Simulation summary

PBE+D3 run on thortveitite-type indium germanate, uniaxially strained by +2.4% along [001], zero transverse strain finished: electron band mass = 0.23 mₑ
PBEsol run on ordered In0.2Ga0.8P (I-4m2), at the lattice parameters of InGa4As5 finished: electron band mass = 0.04 mₑ
PBEsol run on CdZrO3 (cadmium zirconate) (R3c) finished: electron band mass = 0.41 mₑ
rev-vdW-DF2 run on ordered InCl0.5I0.5 (Amm2) finished: electron band mass = 0.26 mₑ
LDA run on In3AlO6 (R3), -0.8% biaxial strain in the (0001) plane finished: electron band mass = 0.19 mₑ
LDA (VWN) run on Li4SrSe2I2 (P4/mmm) finished: electron band mass = 0.55 mₑ
r²SCAN+D3(BJ) run on ordered InSe0.75S0.25 (P3m1) finished: electron band mass = 0.13 mₑ
TASK run on TiSiO4 (Cmmm) finished: electron band mass = 1.03 mₑ
PBE+D3(BJ) run on InGa3Se3S (P3m1), +2% biaxial strain parallel to (0001), zero out-of-plane strain finished: electron band mass = 0.11 mₑ
r²SCAN run on BaCaHf2O6 (I-42m), at the lattice parameters of SrCaHf2O6 finished: electron band mass = 1.10 mₑ
WC run on Ga3AlP3As (Cm), uniaxial strain ε = -3% along [010] finished: electron band mass = 0.39 mₑ
PBEsol run on Ga6AlSb7 (Imm2), at 6 GPa finished: electron band mass = 0.13 mₑ
PBE+D3(BJ) run on InGaAlP3 (Imm2) finished: electron band mass = 0.13 mₑ
PBE run on TiSi3O8 (R3m), +2.25% shear strain between [0001] and [1-100] (remark: doubtful) finished: electron band mass = 4.29 mₑ
GLLB-SC run on KLi6BiO6 (R-3m), uniaxial strain ε = +1% along [1-100] finished: electron band mass = 0.66 mₑ
PBEsol run on LiMgHBr2 (P2/m) finished: electron band mass = 0.52 mₑ
PBE run on ScLuTa2O8 (P2), uniaxially strained by +3% along [001], zero transverse strain (remark: doubtful) finished: electron band mass = 2.75 mₑ
LDA run on Na2MgSe2 (Ibam), uniaxial strain ε = -1.2% along [001] finished: electron band mass = 0.20 mₑ
LDA+U run on MgSnO2 (P4mm) (remark: doubtful) finished: electron band mass = 0.31 mₑ
PBEsol+D3(BJ) run on tetragonal lithium indium oxide finished: electron band mass = 0.29 mₑ
r²SCAN run on HfSiC2 (P6_3mc) finished: electron band mass = 0.55 mₑ
PBE run on Al4Ga3As7 (R3m) finished: electron band mass = 0.06 mₑ
r²SCAN run on InGa2Al2As5 (Cm) finished: electron band mass = 0.08 mₑ
PBE run on CsNaPb2Cl6 (P4/mmm) finished: electron band mass = 0.28 mₑ
r²SCAN run on RbOH (rubidium hydroxide) (Cmcm), biaxially strained by +2% in the (001) plane finished: electron band mass = 0.46 mₑ
LAK run on BiNbO4 (bismuth niobate) (Cmmm) finished: electron band mass = 0.64 mₑ
PBEsol run on PbSrZr2O6 (P4/mmm), on the lattice of BaSrZr2O6 (remark: doubtful) finished: electron band mass = 0.83 mₑ
PBEsol run on BaPbSn2O6 (P4/mmm) finished: electron band mass = 0.22 mₑ
PBE+D3(BJ) run on Sn3S5Se (P3m1) finished: electron band mass = 0.36 mₑ
revTPSS run on Ga2Al2B3As7 (I-4m2) (remark: doubtful) finished: electron band mass = 0.29 mₑ
LDA run on InB7N8 (Cmm2), at 2 GPa finished: electron band mass = 0.80 mₑ
r²SCAN run on Cd2ZnSe3 (I-4m2), biaxially strained by +2% in the (001) plane finished: electron band mass = 0.10 mₑ